Calculated properties

| compound | space group | system | method | remark | CBM effective mass [m0] |
|---|---|---|---|---|---|
| Ga1 O4 V1 | P2/c | - | r2SCAN | - | 1.72 |
| B2 N3 Sc1 | P6_3/m | in the unit cell of AlB2N3 | r2SCAN+rVV10 | - | 0.71 |
| S1 Sr1 | Pm-3m | external pressure of 4.5 GPa | v2-sregTM | - | 0.34 |
| Ga6 S1 Se5 | P3m1 | - | LDA | - | 0.12 |
| C38H40Cl6N6O2S2 | P-1 | external pressure of 1 GPa | rVV10 | doubtful | 1.00 |
| C10H24Cu2N4O8 | P-1 | at 0.5 GPa | rVV10 | not the ground state; doubtful: two programs disagree under rVV10 | 4.93 |
| BaSnV2O8 | P-3m1 | - | TASK | doubtful | 2.76 |
| ordered Mg0.2Cd0.4Hg0.4Se | I-4m2 | - | r2SCAN | - | 0.07 |
| ZrO2 | Pca21 | - | MS1 | doubtful | 2.02 |
| Hf1 K2 O6 Po1 | Fm-3m | - | PBEsol | - | 0.34 |
| Ba1 Ca1 O7 V2 | C2 | - | r2SCAN | doubtful | 3.23 |
| ordered Mg2PCl0.5I0.5 | R-3m | - | r2SCAN | - | 0.33 |